DFT results

## Y4Hf3Si3O18 (Cm)
vdW-DF3-opt1 results
remark: doubtful
conduction-band effective mass: 1.50 m0

## CdHg2ZnS4 (Ama2)
DFT (r2SCAN) results
conduction-band effective mass: 0.09 m0

## higher manganese silicide Mn4Si7
DFT (r2SCAN) results
remark: doubtful
conduction-band effective mass: 1.73 m0

## RbLi2BrCl2 (Immm), uniaxially strained by +0.8% along [010]
TASK results
conduction-band effective mass: 0.46 m0

## Ba2N6BrF (Pm)
DFT-PBEsol results
conduction-band effective mass: 0.98 m0

## PtSiS (Pca2_1)
hybrid DFT (HSE06) results
conduction-band effective mass: 0.27 m0

## Sc5AgSe8 (I-4)
mBJ results
conduction-band effective mass: 1.01 m0

## NaTlZn2P2 (P-3m1)
MS-B86bl results
conduction-band effective mass: 0.35 m0